First-principles data

Compound, System, Functional, Remark, "Distance from the C atom to its nearest neighbour, O (charge +6) [Å]", Displacement of the C atom from the lattice site (charge +6) [Å]
cubic Sc₂O₃, point defect C_O, DD-RSH-CAM, this charge state isn't settled, 1.36, 2.49